DFT results

* monoclinic HfO2(010) sandwiched between TiN(001) electrodes with an excess of 3.7 O atoms/nm², Ti atom (bonded to 1 O at 1.96 Å and 5 N at 2.07 to 2.16 Å; 2.0 Å from the defect's centre; in the electrode's outer plane) at an O vacancy (2.0 Å into the monoclinic HfO2(010) from the electrode's outer plane) in a stack: r2SCAN ΔSCF (remark: atoms' shifts narrowly missed their lab check; one small model of the interface; includes a wider rearrangement of the stack; atoms move off their sites; the defect has rebonded away from its first site) core-level Ti 2p binding-energy shift (relative to the same atom without the defect) -0.20 eV